HSE06 hybrid DFT predicts that In$_6$CuCo$_2$Pd$_3$ in #148 has a formation enthalpy of -0.06 eV/atom.
MS-PBEl predicts that monoclinic BiBaO$_3$ in #12 has a formation enthalpy of -1.76 eV/atom.